DFT results

According to DFT-PBEsol, neutral cadmium on the tin site in Cd3SnTe4 (I-42m) (32-atom cell, from the pure elements) has an E_f of -0.98 eV.
According to r2SCAN+rVV10, neutral antimony on the nickel site in Ni3AuSb8 (R-3) (48-atom cell, from the pure elements) has an E_f of 1.75 eV.
According to optB88-vdW, a neutral rhenium vacancy in ZrReSe4 (P-1) (36-atom cell, from the pure elements) (remark: doubtful: it includes the strain energy of another functional's geometry) has an E_f of 2.46 eV.
According to hybrid DFT (HSE06), a neutral copper vacancy in Pd7Cu (Fm-3m) (32-atom cell, Pd-rich) (remark: doubtful: it includes the strain energy of another functional's geometry) has an E_f of 0.97 eV.
According to AM05, neutral copper in an interstitial position in Rb2As3 (Fmmm) (30-atom cell, Rb-rich) (remark: doubtful: it includes the strain energy of another functional's geometry) has an E_f of 1.53 eV.
At the PET-OMat-S (machine-learned potential) level, a neutral silicon vacancy (next to 8 Mo and 2 P) in Mo10Si5P (C2) (32-atom cell, from the pure elements) shows an E_f of 1.60 eV.
At the DFT (r2SCAN) level, neutral iodine on the hafnium site in Cs2HfBrI5 (I4mm) (36-atom cell, from the pure elements) shows an E_f of 7.15 eV.
At the PET-OMat-S (machine-learned potential) level, a neutral magnesium vacancy (site 2 of 3) in SrMg6In6 (C2/m) (26-atom cell, from the pure elements) shows an E_f of 0.55 eV.
According to DFT (r2SCAN), neutral hydrogen in an interstitial position in ScRhIn5 (P4/mmm) (28-atom cell, from the pure elements) has an E_f of 0.59 eV.
At the DFT (LDA) level, neutral boron in an interstitial position in Mg3Y3AuAgCu (P3) (27-atom cell, from the pure elements) (remark: doubtful: it includes the strain energy of another functional's geometry) shows an E_f of 0.68 eV.
At the hybrid DFT (HSE06) level, a neutral Ta-on-P antisite (site 2 of 2) in TaNbP2 (Pc) (32-atom cell, from the pure elements) (remark: doubtful: it includes the strain energy of another functional's geometry) shows an E_f of 5.71 eV.
According to hybrid DFT (HSE06), a neutral silicon vacancy in Ca3Ni4Si4 (I-43m) (33-atom cell, from the pure elements) (remark: doubtful: it includes the strain energy of another functional's geometry) has an E_f of 1.14 eV.
At the DFT-PBEsol level, a neutral Ag vacancy (next to 8 Ag and 6 Ti) in Ti3Ag4 (I4/mmm) (35-atom cell, Ag-rich) shows an E_f of 1.38 eV.
According to hybrid DFT (HSE06), neutral boron in an interstitial position in MgGa5 (C2/m) (36-atom cell, Mg-rich) (remark: doubtful: it includes the strain energy of another functional's geometry) has an E_f of 1.67 eV.
At the DFT (r2SCAN) level, a neutral barium vacancy in BaAuAl2Ge (I4mm) (25-atom cell, from the pure elements) shows an E_f of 3.32 eV.
At the DFT-PBEsol level, neutral aluminum on the ruthenium site (site 2 of 3) in Ta2Ru5Al3 (P-1) (30-atom cell, from the pure elements) shows an E_f of 0.86 eV.
At the SCAN+rVV10 level, a neutral Fe vacancy in TaFe2Al (P4/mmm) (32-atom cell, from the pure elements) (remark: doubtful: it includes the strain energy of another functional's geometry) shows an E_f of 1.75 eV.
At the DFT-PBEsol level, a neutral lead vacancy (next to 2 S, 3 Se and 1 Te) in Pb6S2Se3Te (P-1) (36-atom cell, from the pure elements) shows an E_f of 2.09 eV.
According to SevenNet-l3i5 (machine-learned potential), neutral oxygen in an interstitial position in Hf5C4N (C2/m) (30-atom cell, from the pure elements) has an E_f of 0.72 eV.
At the r2SCAN+D3(BJ)-ATM level, a neutral strontium self-interstitial in BaSr2Sc2O6 (I4/mmm) (33-atom cell, from the pure elements) shows an E_f of 4.73 eV.
According to vdW-DF3-opt2, neutral zinc on the cadmium site in ordered Cd0.25Zn0.75O (R-3m) (32-atom cell, from the pure elements) (remark: doubtful: it includes the strain energy of another functional's geometry) has an E_f of -0.56 eV.
According to DFT (r2SCAN), neutral oxygen in an interstitial position in Ta3VN4 (P-6m2) (32-atom cell, from the pure elements) has an E_f of 4.94 eV.
At the DFT-PBEsol level, a neutral tin vacancy in Sr5Ga2Sn (Fmmm) (32-atom cell, from the pure elements) shows an E_f of 2.35 eV.
According to DFT-PBEsol, a neutral Se vacancy in MgCdSeTe (Cc) (32-atom cell, from the pure elements) has an E_f of 3.13 eV.